DFT results

Boltzmann equation in r2SCAN gives Ir2Ba3O9 (space group R-3c) (remark: without scattering by spins) a r2SCAN anisotropy ratio (max/min) of the lattice thermal conductivity κ_L at 300 K of 1.04, a lowest directional κ_L at 300 K (r2SCAN) of 1.96 W m⁻¹ K⁻¹ and a r2SCAN BTE lattice thermal conductivity at 300 K, averaged over x, y and z of 2.01 W m⁻¹ K⁻¹. Boltzmann equation in r2SCAN predicts that FeMnLa3S7 (space group P63) (remark: without scattering by spins) has a r2SCAN anisotropy ratio (max/min) of the lattice thermal conductivity κ_L at 300 K of 1.35, a lowest directional κ_L at 300 K (r2SCAN) of 1.48 W m⁻¹ K⁻¹ and a r2SCAN BTE lattice thermal conductivity at 300 K, averaged over x, y and z of 1.66 W m⁻¹ K⁻¹. Boltzmann equation in r2SCAN gives Sc4Te5Se (space group C2/m) (remark: without scattering by electrons) a r2SCAN anisotropy ratio (max/min) of the lattice thermal conductivity κ_L at 300 K of 2.45, a lowest directional κ_L at 300 K (r2SCAN) of 1.39 W m⁻¹ K⁻¹ and a r2SCAN BTE lattice thermal conductivity at 300 K, averaged over x, y and z of 2.27 W m⁻¹ K⁻¹. Boltzmann equation in r2SCAN gives CaFeTeO6 (space group C2) (remark: without scattering by spins) a r2SCAN anisotropy ratio (max/min) of the lattice thermal conductivity κ_L at 300 K of 2.03, a lowest directional κ_L at 300 K (r2SCAN) of 4.58 W m⁻¹ K⁻¹ and a r2SCAN BTE lattice thermal conductivity at 300 K, averaged over x, y and z of 7.65 W m⁻¹ K⁻¹.